Task: estimate the optB88-vdW//rev-vdW-DF2 result for Hdmap adsorbed on Al-terminated Ni2Al3(10-11) (Hdmap: 1-dimethylamino-2-propanol) (remark: the same calculation in rev-vdW-DF2 missed its lab check on binding energies).
Answer: harmonic free energy of adsorption at 10 Pa (200 °C) 0.03 eV, harmonic free energy of adsorption at 10 Pa (300 °C) 0.32 eV and harmonic free energy of adsorption at 10 Pa (400 °C) 0.61 eV

Task: estimate the optB88-vdW//rev-vdW-DF2 result for atomic Cl adsorbed on Al/Ru-terminated RuAl(110) (remark: the same calculation in rev-vdW-DF2 missed its lab check on binding energies).
Answer: harmonic free energy of adsorption at 10 Pa (200 °C) -2.64 eV, harmonic free energy of adsorption at 10 Pa (300 °C) -2.43 eV and harmonic free energy of adsorption at 10 Pa (400 °C) -2.22 eV

Task: estimate the RPBE//rev-vdW-DF2 result for Cu(hfac)(vtms) adsorbed on Al/Cu-terminated η2-CuAl(001) (axes b < c < a) (hfac: hexafluoroacetylacetonate, vtms: vinyltrimethylsilane, SiC5H12) (remark: the same calculation in rev-vdW-DF2 missed its lab check on binding energies).
Answer: harmonic free energy of adsorption at 10 Pa (200 °C) 0.22 eV, harmonic free energy of adsorption at 10 Pa (300 °C) 0.53 eV and harmonic free energy of adsorption at 10 Pa (400 °C) 0.84 eV

Task: estimate the rev-vdW-DF2 result for Hacac adsorbed on Al/Cu-terminated θ-CuAl2(101) (Hacac: acetylacetone (enol)) (remark: this method missed its lab check on binding energies).
Answer: harmonic free energy of adsorption at 10 Pa (200 °C) 0.21 eV, harmonic free energy of adsorption at 10 Pa (300 °C) 0.50 eV and harmonic free energy of adsorption at 10 Pa (400 °C) 0.79 eV